DFT results

Q: What does PBEsol ΔSCF on r2SCAN+rVV10 geometries give for an S atom (in C2H5S; bonded to C, and to 3 Ru of the surface) of the adsorbed product of the step EtSH → SEt* + H* (EtSH dissociates at a bond to H) on bare Ru(0001) (coverage 0.99 per nm²) (remark: its lab check passed, but had no case like this; the product may have lower forms)?
A: The S 2p3/2 core-level binding energy (CLBE, Fermi-level reference, aligned to one measured peak) is 162.91 eV.

Task: estimate the r2SCAN+rVV10 result for monoclinic (P21/c) HfO2 with La on 6.25% of the cation sites, Sc on 6.25% of the cation sites and compensating vacancies on 3.12% of the O sites (stress-free, one quasi-random Hf28La2Sc2O62 cell).
Answer: effective number of nearest neighbors of O 3.3 and average bond distance of O to its bonded neighbors 2.129 angstrom

Q: What does PBEsol ΔSCF on r2SCAN+rVV10 geometries give for a Hf atom (bonded to 4 O, and to O of the surface) of intact adsorbed Hf(OMe)4 on amorphous SiO2 surface with Si-CH3 species at an areal density of 4.1 nm⁻² (coverage 0.69 × 10¹⁴ cm⁻²) (remark: its lab check passed, but had no case like this; one small patch, and a learned potential made the glass; its calibration, in a metal, may not carry over; less sure for a transition metal in a compound)?
A: The Hf 4f7/2 binding energy (referenced to the vacuum level of the adsorbate-free surface, calibrated to one measured line) is 21.07 eV.

Task: estimate the GGA-PBEsol result for the band of the Si-Si stretch of SiH bonded to two Cl and Si (mixed with the motion of the slab's own bonds; symmetric Si-Cl stretch of Cl bonded to Si; one mode per cell) at the reacting site after the step SiH2Cl2(g) → SiHCl2* + H* (at the two atoms of one dimer (bare Si and bare Si)) on bare Si(001) slab with the (2×1) reconstruction (2.4 nm² surface cell) (remark: the product may have lower forms).
Answer: mean length of the bonds involved in the stretch 2.329 angstrom

Q: What does HSE06 + Boltzmann transport with a constant mean free path give for ZrTi2Ga4 in I4/mmm (r2SCAN-relaxed structure) (remark: the same calculation in r2SCAN missed its lab check; so anisotropic that a polycrystal's value can lie far from the mean)?
A: The ordinary Hall coefficient R0 at 295 K in a weak field parallel to a (negative for electron-like carriers) is 3.10 ×10⁻¹⁰ m³/C, the initial slope dρ_H/dB of the ordinary Hall resistivity at 295 K for B ∥ c (negative if electron-like) is 2.90 ×10⁻¹⁰ m³/C and the orientation-averaged normal Hall coefficient at 295 K (low field, negative for n-type conduction) is 3.03 ×10⁻¹⁰ m³/C.

Task: estimate the GGA-PBEsol result for tin replacing zinc in ZnInGaO4 in R3m (ordered structure, +2 charge state) (remark: its small supercell probably lowers the symmetry).
Answer: d(Sn–O) for the 3 closest O atoms 1.99 angstrom, force constant k of the Sn–O stretch (3 nearest O atoms) 13.4 eV/Å², Sn–O distance (4th nearest O atom) 2.00 angstrom, bond-stretching force constant k between Sn and its 4th closest O atom 12.1 eV/Å², Sn–O distance (5th nearest O atom) 2.26 angstrom and bond-stretching force constant k between Sn and its 5th closest O atom 1.3 eV/Å²

Q: What does CCSD(T)//ωB97X-D3(BJ) give for the CFClBr⁻ + Br dissociation channel of electron attachment to an isolated CFClBr2 molecule (remark: not checked against measurements)?
A: The thermochemical reaction threshold ΔE(0 K) is 0.27 eV.

Task: estimate the HSE06 on r2SCAN geometries result for a Zn atom (neighbours O at 1.92, 1.96, 1.97 and 2.08 Å; nearest metal In at 2.89 Å; 2.33 Å from the defect) at interstitial H (charge +1; as a hydroxyl; nearest metals Zn at 2.3 Å, Zn at 2.4 Å, Zn at 2.5 Å, Zn at 2.6 Å and In at 2.7 Å) in amorphous In-Ga-Zn-O (In:Ga:Zn = 1:1:4) (remark: such values missed their lab check; a learned potential made the glass; the sign means little, as η is near 1).
Answer: ⁶⁷Zn C_Q -18.8 MHz and quadrupole asymmetry parameter η 0.89

Q: What does PBEsol ΔSCF on HSE06 geometries give for a Ga atom (bonded to 3 N at 1.96 to 2.00 Å; 1.9 Å from the defect's centre; 1.6 Å into the GaN from the interface at the N face (000-1) of GaN) at an N vacancy (charge 0; spin moment 1 μB; 0.9 Å into the GaN from the interface at the N face (000-1) of GaN) in a stack of fully strained Al0.25Ga0.75N on (0001) GaN (remark: atoms' shifts narrowly missed their lab check; one small model of the interface; the alloy is an ordered stand-in; the mean of any spin-split line)?
A: The change in the same atom's Ga 2p binding energy on introducing the defect is -0.24 eV.

Task: estimate the PBEsol on HSE06 geometries result for a vacant strontium site in tetragonal SrTiO3 in I4/mcm (charge -1, spin 1/2, about C1 symmetry, nucleus: O with 2 Ti at 2.08 to 2.09 Å and 2 Sr at 2.72 to 2.78 Å, with the most spin) (remark: this charge is never the stable one; some of the distortion may be the host's own).
Answer: a_iso(¹⁷O) -19.9 MHz, ¹⁷O dipolar hyperfine coupling T (A∥ = a_iso + 2T) -74.6 MHz, eQV_zz/h at the ¹⁷O nucleus -7.80 MHz and atomic spin population (Voronoi partitioning) 0.520 electrons

Q: What does r2SCAN meta-GGA give for an O atom (bonded to 2 In and 1 Ga; 2.78 Å from the defect) at interstitial H (charge -1; as a hydroxyl; nearest metals Zn at 2.3 Å, Zn at 2.4 Å, In at 2.5 Å, Ga at 2.6 Å and Ga at 2.8 Å) in amorphous In-Ga-Zn-O (In:Ga:Zn = 1:1:2) (remark: such values missed their lab check; a learned potential made the glass; it may ionize in a larger cell; metals trap two of the electrons, and in HSE06 such forms are almost never as stable as charge +1)?
A: The ¹⁷O quadrupolar coupling constant C_Q is 4.80 MHz and the quadrupole asymmetry parameter η is 0.28.

Task: estimate the r2SCAN+rVV10 result for Nb_3 cluster adsorbed on W(110) (lowest-energy structure lying parallel to the surface).
Answer: smallest Nb-Nb separation within the cluster 2.76 angstrom, shortest distance to a surface W atom 2.54 angstrom, net atomic charge summed over the cluster, Bader method 0.88 e, sum of the Hirshfeld spin moments of the cluster atoms 0.0 μB and cluster/support interaction energy with the isolated cluster kept at its adsorbed geometry (positive for attraction) 14.90 eV

Q: What does ωB97M-V//ωB97X-D3(BJ) give for the gas-phase dissociation Au(C2H4) → Au + C2H4 (remark: not checked against measurements)?
A: The ΔE_diss(0 K) is 0.45 eV.

Q: What does HSE06-D3(BJ)//r2SCAN+rVV10 give for the reaction OH* + AcOH → OAc* + H2O (AcOH = acetic acid) on model native oxide of W: a-WO3, 4.1 OH nm⁻² (surface cell area 1.46 nm²) (remark: r2SCAN+rVV10 missed its lab check on barriers; from a constrained structure, not a true saddle; one patch of a glass that a learned potential made)?
A: The activation energy Ea referenced to the adsorbed state is 1.08 eV and the saddle-point energy relative to the isolated reactants is 0.10 eV.

Q: What does scalar-relativistic CCSD(T) give for a pair of neutral Tc and Pt atoms in vacuum (ΔE = E_pair − ΣE_atom, lowest electronic state identified) (remark: not checked against measurements)?
A: The interatomic potential at 0.4 Å is 7643.4 eV.

Q: What does r2SCAN+rVV10//rev-vdW-DF2 give for the reaction between surface-bound Ta(CH3)2 and one hydrogen adatom to give Ta(CH3) and CH4, both adsorbed, on the N-terminated (10-11) face of epsilon-phase TaN (remark: this method puts whole depositions too far uphill)?
A: The reaction energy for separately adsorbed reactants and products is 1.02 eV.